Computed values

When Ru4Mn2ScHf5 (I4/mmm) is calculated with DFT-PBEsol, the magnetic moment per atom is 0.10 μB per atom.
We ran PET-OMat-S (machine-learned potential) on PdNb2Te6 (C2/m) (remark: doubtful: it includes the strain energy of another functional's geometry) and found that its formation energy is -0.42 eV per atom.